First-principles data

[r2SCAN] Na₃Bi(BO₃)(PO₄) (P2₁/m): 6s-projected electron count per Bi site in the occupied bands = 1.8, occupied Bi 6s band center relative to the valence band maximum = -8.07 eV, 6p-projected electron count per Bi site in the occupied bands = 1.3, occupied Bi 6p band center relative to the valence band maximum = -3.90 eV, 2p-projected electron count per B site in the occupied bands = 1.1, occupied B 2p band center relative to the valence band maximum = -3.77 eV
[r2SCAN] B2 ScCu: intraband plasma frequency = 5.60 eV, rms Fermi velocity ⟨v_F²⟩^(1/2) = 5.73 ×10⁵ m/s, ρ·λ = 9.27 ×10⁻¹⁶ Ω m²
[r2SCAN] YNiGa₂Al₂ (Cmcm): shear modulus of elasticity = 59.5 GPa, modulus of elasticity = 148 GPa, Poisson's ratio σ = 0.24, crystal density = 5.56 g cm⁻³, bulk modulus B = 96.2 GPa, Ranganathan–Ostoja-Starzewski anisotropy index = 0.35
[r2SCAN+rVV10] TbSb₂ (Cmce): imaginary part of the interband dielectric function at 3 eV = 15, imaginary part of the interband dielectric function at 5 eV = 10
[r2SCAN] TaMoC (P4/nmm): imaginary part of the interband dielectric function at 3 eV = 13, imaginary part of the interband dielectric function at 5 eV = 16
[HSE06] α-VTeO₄ (P2₁/c): calculated direct band gap = 3.47 eV, calculated E_gap with SO coupling = 3.40 eV
[r2SCAN+rVV10] RbKFe₂Se₄ (C2): distance between the nearest iron and selenium atoms = 2.35 Å, distance between the nearest potassium and selenium atoms = 3.44 Å, distance between the nearest rubidium and selenium atoms = 3.46 Å
[r2SCAN+rVV10] RbRhPuS₃ (P2₁/m): net magnetization = 0.0 μ_B/atom
[r2SCAN+rVV10] RbCeRhS₃ (P2₁/m): avg. Bader vol. (Rb) = 27.0 Å^3, avg. Bader vol. (Ce) = 18.8 Å^3, avg. Bader vol. (Rh) = 18.0 Å^3, avg. Bader vol. (S) = 29.7 Å^3
[r2SCAN] Ta₄VRu₃ (P4/mmm): Re εr at 633 nm wavelength = 2.7, dielectric loss factor ε″ at 633 nm wavelength = 37
[r2SCAN] SrRh₅P₂ (Immm): shear modulus of elasticity = 63.7 GPa, modulus of elasticity = 170 GPa, Poisson's ratio σ = 0.33, crystal density = 8.74 g cm⁻³, bulk modulus B = 164 GPa, Ranganathan–Ostoja-Starzewski anisotropy index = 1.6
[r2SCAN] ScPd₂Si₂ (Cmc2₁): reflectivity (450 nm) = 43 %, reflectivity (550 nm) = 48 %, reflectivity (633 nm) = 52 %, reflectivity (650 nm) = 52 %
[r2SCAN] Y₂FeZn (P4/mmm): imaginary part of the interband dielectric function at 3 eV = 13, imaginary part of the interband dielectric function at 5 eV = 6.7
[r2SCAN] ScHfFeCu (P4mm): λ_dip (reflectance) = 390 nm, R_min at the reflectivity dip = 41 %
[r2SCAN] Ba₂SrIn₂O₆ (I4/mmm): band gap pressure coefficient = 17.8 meV/GPa, calculated change in band gap per unit volumetric strain = -1.84 eV, calculated volume deformation potential of the minimum direct band gap = -2.60 eV, bulk modulus B = 103 GPa
[r2SCAN] Nb₂WRh (P4/mmm): DOS(EF) (with SOC) = 0.84 per eV per atom, cohesive energy with SOC = 6.60 eV atom⁻¹